1. cubic perovskite SrFeO$_3$, +1.5% uniaxial strain along [001]: PBEsol lowest optical-branch frequency at the BZ center (negative for an imaginary mode) 160.5 1/cm
2. TiCoSi (space group P4/nmm), at 5 GPa: HSE06 lowest optical-branch frequency at the BZ center (negative for an imaginary mode) 183.1 1/cm
3. HgZn4Se2Te3 (space group R3m): Stillinger-Weber (force field) lowest optical-branch frequency at the BZ center (negative for an imaginary mode) 29.29 1/cm
4. AlBNP (space group Pmc2$_1$, No. 26), +1.5% biaxial strain in the (100) plane: PBEsol lowest optical-branch frequency at the BZ center (negative for an imaginary mode) 162.3 1/cm, average κ$_L$ at 300 K 57.66 W/m-K, direction-averaged lattice contribution to the thermal conductivity at 300 K with every element isotopically pure 58.33 W/m-K
5. TiAuAg$_2$ (space group I4/mmm, No. 139): PBEsol lowest optical-branch frequency at the BZ center (negative for an imaginary mode) 112.5 1/cm
6. AlAsO$_4$ (space group Cmmm, No. 65): PBEsol lowest optical-branch frequency at the BZ center (negative for an imaginary mode) 160.4 1/cm, average κ$_L$ at 300 K 46.20 W/m-K, direction-averaged lattice contribution to the thermal conductivity at 300 K with every element isotopically pure 46.28 W/m-K
7. RbKO$_6$ (space group C2/m, No. 12): PBEsol lowest optical-branch frequency at the BZ center (negative for an imaginary mode) 38.65 1/cm
8. NaGeSb (space group P3m1, No. 156): MACE-MPA-0 (machine-learned potential) lowest optical-branch frequency at the BZ center (negative for an imaginary mode) 93.67 1/cm
9. Mg$_2$Pd (space group P$\bar{3}$m1, No. 164): PET-OMat-S (machine-learned potential) lowest optical-branch frequency at the BZ center (negative for an imaginary mode) 56.90 1/cm
10. W$_5$Ag (space group Cmmm, No. 65), -1% biaxial strain in the (001) plane: r2SCAN lowest optical-branch frequency at the BZ center (negative for an imaginary mode) 69.00 1/cm
11. InGaTe3 (space group Cmc21), +3% uniaxial strain along [100]: PET-MAD-S 1.6+D3(BJ) (machine-learned potential) lowest optical-branch frequency at the BZ center (negative for an imaginary mode) 22.96 1/cm
12. CsSnSb (space group P3m1): PBEsol lowest optical-branch frequency at the BZ center (negative for an imaginary mode) 56.05 1/cm
13. Rb$_2$SeI$_4$ (space group I4/mmm, No. 139): SevenNet-0 (machine-learned potential) lowest optical-branch frequency at the BZ center (negative for an imaginary mode) 20.18 1/cm
14. SnSiC (space group P$\bar{3}$m1, No. 164), +1.5% uniaxial strain along [1-100]: PBEsol lowest optical-branch frequency at the BZ center (negative for an imaginary mode) 71.53 1/cm
15. TaCu2In (space group Fm-3m), +3% biaxial strain in the (110) plane: PBEsol lowest optical-branch frequency at the BZ center (negative for an imaginary mode) 107.5 1/cm
16. Si$_3$Ge$_7$ (space group R3m, No. 160): PBEsol lowest optical-branch frequency at the BZ center (negative for an imaginary mode) 47.83 1/cm
17. Mg$_3$S$_2$Se (space group R3m, No. 160): PBEsol lowest optical-branch frequency at the BZ center (negative for an imaginary mode) 56.27 1/cm
18. VCo$_3$Al$_2$ (space group P4/mmm, No. 123): PBEsol lowest optical-branch frequency at the BZ center (negative for an imaginary mode) 154.1 1/cm
19. Pb$_2$BeSSe$_2$ (space group Imm2, No. 44): PBEsol lowest optical-branch frequency at the BZ center (negative for an imaginary mode) -262.6 1/cm
20. Cd3ZnTe3S (space group Pmm2), +1% uniaxial strain along [001]: r2SCAN lowest optical-branch frequency at the BZ center (negative for an imaginary mode) 31.26 1/cm
21. Co$_2$NbSi$_2$ (space group I4/mmm, No. 139): HSE12s lowest optical-branch frequency at the BZ center (negative for an imaginary mode) 151.3 1/cm
22. BaAg$_2$TiF$_8$ (space group P2/m, No. 10), at 4 GPa: r2SCAN lowest optical-branch frequency at the BZ center (negative for an imaginary mode) 47.05 1/cm, mean electronic dielectric constant ε$_∞$ 2.920, directionally averaged long-wavelength refractive index 1.709
23. LiAg$_3$I$_4$ (space group I$\bar{4}$2m, No. 121): PBEsol lowest optical-branch frequency at the BZ center (negative for an imaginary mode) 27.33 1/cm, mean electronic dielectric constant ε$_∞$ 4.791, directionally averaged long-wavelength refractive index 2.189, birefringence (n$_e$ − n$_o$) -0.001
24. NbS$_2$ (space group R$\bar{3}$m, No. 166), at 1.5 GPa: LDA lowest optical-branch frequency at the BZ center (negative for an imaginary mode) 234.7 1/cm
25. SrP2O6 (space group C2/m): PET-MAD-S 1.6 (machine-learned potential) lowest optical-branch frequency at the BZ center (negative for an imaginary mode) -293.1 1/cm
26. PdPtAuCu$_2$ (space group Cm, No. 8), at 2.5 GPa: EAM (force field) lowest optical-branch frequency at the BZ center (negative for an imaginary mode) 95.51 1/cm
27. PbTe (space group P6$_3$/mmc, No. 194), -0.8% uniaxial strain along [11-20]: HSE06 lowest optical-branch frequency at the BZ center (negative for an imaginary mode) -29.62 1/cm
28. Zn$_2$SnO$_4$ (space group Cmmm, No. 65): PBEsol lowest optical-branch frequency at the BZ center (negative for an imaginary mode) 72.24 1/cm
29. K$_4$IBrCl$_2$F$_4$ (space group Amm2, No. 38), -4.5% biaxial strain in the (001) plane, other dimensions held: PBEsol lowest optical-branch frequency at the BZ center (negative for an imaginary mode) 45.31 1/cm, mean electronic dielectric constant ε$_∞$ 2.869, directionally averaged long-wavelength refractive index 1.694
30. ScInN$_2$ (space group P4/nmm, No. 129): SOGGA11 lowest optical-branch frequency at the BZ center (negative for an imaginary mode) 121.9 1/cm
31. VPt3 (space group Pm-3m), +3% uniaxial strain along [001], other dimensions held: CHGNet 0.3.0 (machine-learned potential) lowest optical-branch frequency at the BZ center (negative for an imaginary mode) 33.67 1/cm
32. CuGeSb (space group P2$_1$3, No. 198): r2SCAN lowest optical-branch frequency at the BZ center (negative for an imaginary mode) 45.44 1/cm